Calculations on ZrNb3O8 in C222 with DFT-PBEsol yield a computed band gap of 0.00 eV.

With GLLB-SC, we obtain for Ca2SnO4 in Pbam a computed smallest direct gap of 5.658 eV. Experiment gives it a band gap of 5.05 eV.

With DFT-PBE, we obtain for Pr3Ni2Si7 in Amm2 a volume of 18.4 Å³/atom.

Calculations on an atomically thin sheet of MoSnS4 with rVV10 yield a work function of 5.87 eV.

With r2SCAN+D3(BJ), we obtain for cubic BAs a computed band gap of 1.37 eV. When it is measured, the band gap is 1.81 eV (cubic).

With DFT-PBE, we obtain for antifluorite Be2C (-1.5% uniaxial strain along [111]) a hole mass (harmonic mean over directions) of 0.298 m_e.

With DFT-PBE, we obtain for Al2PAs in P3m1 (+3% biaxial strain in the (0001) plane) a strain normal to the (0001) plane of -1.296 %.

Calculations on nevskite (BiSe) in P-3m1 with r2SCAN+D3(BJ) (remark: doubtful: it includes the strain energy of another functional's geometry) yield an energy of formation of -0.36 eV/atom. In the lab, it shows a formation enthalpy of -44 kJ/mol (298.15 K, solution calorimetry).

With DFT-PBEsol, we obtain for Ge3S2Se in I4/mmm (remark: without LO-TO splitting) a top optical phonon of 194 cm-1.

With DFT-HSE06, we obtain for ZnCd3Se4 in I-42m a computed smallest direct gap of 1.522 eV.

Calculations on Hf3Zr in Pmm2 (+2.4% biaxial strain in the (010) plane) with DFT-PBEsol yield a volume of 22.5 Å³/atom.

With DFT-PBEsol, we obtain for ZrVSiGe in Pmm2 an energy of formation of -0.39 eV/atom.

Calculations on Zr2SiN4 in Fd-3m with DFT-PBEsol yield a density of states within about 0.4 eV of the Fermi level of 0.284 states/eV per atom, a shear modulus (Hill average) of 129.1 GPa, a Young's modulus (Hill average) of 328.2 GPa, an elastic constant C11 of 415.3 GPa, an elastic constant C12 of 150.3 GPa and an elastic constant C44 of 126.9 GPa.

Calculations on Ta2O5 in Cmmm with AM05 (remark: doubtful: it includes the strain energy of another functional's geometry) yield an energy relative to the Pmm2 structure of -41.05 meV/atom.

With DFT-PBEsol, we obtain for Cu2InGaO4 in C2/m (at 5 GPa) a mean electron mass of 0.47 m_e.

With DFT-PBEsol, we obtain for Mo3P in I-42m (-2.25% uniaxial strain along [001]) a mean transverse strain of 0.730 %.

Calculations on Li2Ga2SSe3 in P3m1 with PET-OMAD-S (machine-learned potential) (remark: doubtful: it includes the strain energy of another functional's geometry) yield an energy of formation of -0.59 eV/atom.

Calculations on Sc5Al3N8 in P2/m (Pm order with 54% unlike pairs) with MACE-MPA-0 (machine-learned potential) yield a bulk modulus of 171 GPa.

Calculations on MoSb2 in Pnnm (+1.6% biaxial strain in the (001) plane) with DFT-PBEsol (remark: doubtful) yield a density of states within about 0.2 eV of the Fermi level of 1.097 states/eV per atom and an energy relative to the unstrained cell of 2.947 meV/atom.

Calculations on WAl4 in Cm (+1% biaxial strain in the (010) plane) with PET-OMat-S (machine-learned potential) yield a volume of 16.4 Å³/atom.

Calculations on MgZr2N3Cl in P4/mmm with DFT-PBEsol (remark: without LO-TO splitting) yield a top optical phonon of 637 cm-1.

With DFT-PBE, we obtain for In2SbAs in P-4m2 (-1.5% uniaxial strain along [001]) a lattice constant a of 4.566 Å, a lattice constant c of 12.60 Å, a density of 5.391 g/cm³, a mean distance to the nearest neighbour of 2.759 Å, a shortest distance from Sb to its first shell of neighbours of 2.837 Å and a longest distance from Sb to its first shell of neighbours of 2.839 Å.

Calculations on Sr2TiZrO6 in P4/mmm (on the lattice of Ca2TiZrO6) with DFT-HSE06 yield a computed band gap of 3.95 eV.

Calculations on AuAsP2O7 in C2 with SevenNet-l3i5+D3(BJ) (machine-learned potential) yield an energy of formation of -1.50 eV/atom.